Simulation summary

C12H11ClO4S (#2)
functional: r2SCAN+rVV10
me*: 3.20 mₑ

Y3ZnGa3Ge2 (#189)
functional: r2SCAN
product of resistivity and electron mean free path along the least favourable axis: 29.9 ×10⁻¹⁶ Ω m²

Mg5Cu (C2/m)
functional: r2SCAN
nearest-neighbour bond length d(Mg–Cu): 2.67 Å
nearest-neighbour spacing d(Mg–Mg): 2.99 Å

MoNi8Ir2 (#2)
functional: r2SCAN
nearest-neighbour spacing d(Ni–Ni): 2.48 Å
nearest-neighbour bond length d(Ni–Ir): 2.50 Å
nearest-neighbour bond length d(Mo–Ni): 2.52 Å